DFT results

## AlN(0001) with 75% of the top-layer Al atoms terminated by OH and 25% by H2O, etch step *Al + *OH + HCl(g) → *Al-Cl + H2O(g) (HCl turning OH into H2O), 1.00 nm² cell
rev-vdW-DF2//r2SCAN+rVV10 results
remark: not checked against measurements; a higher saddle may lie on the way; other bonds change too; the polar slab has an unscreened field; the saddle covers only a later part of the step; the saddle may be that of another motion; the surface is metastable, as it has a lower form
energy barrier measured from the path's initial state: 0.49 eV
TS energy relative to isolated reactants: -0.32 eV

## hydroxylated m-HfO2(001) at a bridging OH coverage of 7.6 nm⁻², C atom (bonded to 3 H and C; 4.4 Å above the adsorbate-free surface's top heavy atom) of intact adsorbed acetylacetone (enol), coverage 0.95 per nm²
HSE06 ΔSCF on r2SCAN+rVV10 geometries results
remark: not checked against measurements; at best metastable, as a reacted form is lower
C 1s core-level shift (CLS) referenced to the C atom bonded to 3 H and one C, 1.49 Å from the adjacent heavy atom, in an isolated acetylacetone molecule: -0.22 eV

## non-crystalline In–Ga–Zn oxide with [In]:[Ga]:[Zn] = 2:1:1, O atom (bonded to 2 In and 1 Ga; 1.87 Å from the defect) at interstitial H (charge +1; as a hydroxyl; nearest metals Ga at 2.3 Å, In at 2.6 Å, In at 2.8 Å, Ga at 3.1 Å and In at 3.2 Å)
DFT (r2SCAN) results
remark: such values missed their lab check; a learned potential made the glass; includes a lasting rearrangement of the glass
electric quadrupole coupling constant C_Q of the O-17 nucleus: 3.49 MHz
EFG tensor asymmetry: 0.12

## amorphous SiO2 slab bearing 4.1 OH per square nanometer of surface, band of the O-H stretch of hydrogen-bonded OH bonded to Si (the higher in wavenumber of 2 such; one mode per cell) at the reacting site before the step O-H* + SiMe3(OMe) → O-SiMe2(OMe)* + CH4, 1.5 nm² cell
DFT (PBEsol) results
remark: not checked against measurements; one small patch, and a learned potential made the glass
IR intensity per cell with the field normal to the surface: 1.0 km/mol

## reaction SiH3CH3* → CH3* + SiH3* on Si-terminated CoSi2(111) precovered with 4.0 (Cp) per nm², 1.49 nm² cell
optB88-vdW//rev-vdW-DF2 results
remark: the same calculation in rev-vdW-DF2 missed its lab check on clean surfaces' barriers; the layer has a lower arrangement that the search missed; the barrier may be too high, as the path starts above the reactants' lowest state; a structure isn't fully relaxed; the barrier may be too low, as DFT didn't follow the whole path
forward activation barrier from the adsorbed reactant: 2.72 eV
saddle-point energy with respect to the gaseous reactant: 2.25 eV

## uncovered (110) face of tungsten, O atom (bonded to S, and to W of the surface) of intact adsorbed MeSO3H, coverage 0.88 per nm²
r2SCAN ΔSCF on r2SCAN+rVV10 geometries results
remark: not checked against measurements; at best metastable, as a reacted form is lower
core-level O 1s binding-energy shift (relative to O bonded to S in gaseous MeSO3H, 1.43 Å from its heavy neighbour, after adding the adsorbate-free surface's work function): -0.93 eV
initial-state part of the O 1s shift (relative to O bonded to S in gaseous MeSO3H, 1.43 Å from its heavy neighbour, after adding the adsorbate-free surface's work function): 1.84 eV
final-state (screening) part of the O 1s shift (relative to O bonded to S in gaseous MeSO3H, 1.43 Å from its heavy neighbour, after adding the adsorbate-free surface's work function): -2.77 eV

## Si(100)-(2×1), with one OH and one H on each dimer, and every OH on the same side of the row, surface Si atom (bonded to O and 2 Si, and to O of the adsorbate; 1.4 Å below the adsorbate-free surface's top heavy atom) beside reacted SOCl2 (split into Cl2S (with no bond to the surface) and O (on Si)), coverage 0.85 per nm²
PBEsol ΔSCF on r2SCAN+rVV10 geometries results
remark: its lab check passed, but had no case like this; the surface is metastable, as it has a lower form; other products may be lower
Si 2p3/2 core ionization energy (relative to the vacuum level of the surface with no adsorbate, calibrated using one experimental peak): 105.20 eV
silicon 2p3/2 core-electron binding energy shift (ΔCEBE) from the same level in the substrate: 1.49 eV

## Mo((CH3)3CN)2(N(CH3)2)2 adsorbed on Si-terminated tetragonal MoSi2(112) precovered with 4.8 Cl per nm², 1.65 nm² cell
rev-vdW-DF2 results
remark: this method missed its lab check on clean surfaces; the surface itself rearranges; the layer rearranges into a higher form than its reference, and a lower one may exist
adsorbate binding energy (negative = attractive): -1.63 eV

## the aqueous cleavage of the Si-O bond of Si(OSiH3)F2-OSiH3 (a cluster model of SiO2) by OH⁻, 6 further explicit waters, etchant at 1 mol/L, a second alternative to the lowest path found, associative path
ωB97M-V/SMD//B3LYP-D4 results
remark: this method missed its lab check
Δ‡G at 25 °C (greatest increase from the reactants or any preceding local minimum): 71.4 kJ/mol

## calcium fluoride (Fm-3m), Na_Ca–H_i pair, charge 0, atom: Ca with 8 F at 2.24 to 2.48 Å and 1 H at 2.31 Å, 2.3 Å from the defect
HSE06 ΔSCF on r2SCAN geometries results
remark: such values missed their lab check, which had only other elements
Ca 2p XPS chemical shift relative to the defect-free host: 0.25 eV

## oxidation in aqueous solution of the Si-Si bond in Si(OH)F-Si on an edge of a ten-silicon-atom cage capped with H, mimicking a (100) face, by H2O2 together with HF, 3 further explicit waters, etchant at 1 mol/L, its parts already together, an alternative to the lowest path found, multistep oxidation
r2SCAN-D4/SMD//B3LYP-D4 results
remark: this method missed its lab check
Δ‡G at 25 °C (greatest increase from the reactants or any preceding local minimum): 45.0 kJ/mol

## amorphous In-Ga-Zn oxide (In:Ga:Zn = 5:1:6), Zn atom (with a share of the trapped electrons; neighbours O at 1.96, 2.04 and 2.07 Å; nearest metal Zn at 2.36 Å; 3.18 Å from the defect) at interstitial H (charge -1; as a hydroxyl; nearest metals Zn at 2.3 Å, In at 2.5 Å, Ga at 2.8 Å, In at 3.0 Å and Zn at 3.2 Å)
HSE06 on r2SCAN geometries results
remark: such values missed their lab check; a learned potential made the glass; it may ionize in a larger cell; metals trap two of the electrons, and in HSE06 such forms are almost never as stable as charge +1; includes a lasting rearrangement of the glass
⁶⁷Zn quadrupole coupling C_Q (eQV_zz/h): -21.3 MHz
EFG tensor asymmetry: 0.49

## amorphous indium-gallium oxide (1:1 In:Ga), In atom (bonded to 6 O; 3.90 Å from the defect) at interstitial H (charge -1; as H on metal; nearest metals In at 1.7 Å, Ga at 2.7 Å, In at 2.8 Å, Ga at 2.8 Å and Ga at 3.4 Å)
HSE06 on r2SCAN geometries results
remark: such values missed their lab check, which had only other elements; a learned potential made the glass; usually not the lowest form at this charge
quadrupole coupling constant C_Q of ¹¹⁵In: 143 MHz

## cubic dysprosia, Ag_i center, in the growth that favours it most, with chemical potentials relative to the elements of 0 eV for Ag
r2SCAN with HSE06 band edges results
remark: a lower state may be missing; the guest's 4f shell is frozen; not checked against measurements
energy of formation for net charge +2 with the electron chemical potential at the VBM: -0.62 eV
energy of formation for net charge +1 with the electron chemical potential at the VBM: 0.44 eV
E_form (EF at midgap): 3.17 eV

## rutile GeO2 (P42/mnm), Al on Ge's site next to F on O's site, charge 0, atom: Al with 5 O at 1.82 to 1.90 Å and 1 F at 1.94 Å, part of the defect
DFT (r2SCAN) results
net Bader charge on Al in the ground state: 2.54 e

## HZO (Pc), W_Hf–V_O pair, an ordered alloy, in its lowest form at each charge
hybrid DFT (HSE06) results
remark: not checked against measurements
(+4/+3) level relative to the valence band maximum: 2.99 eV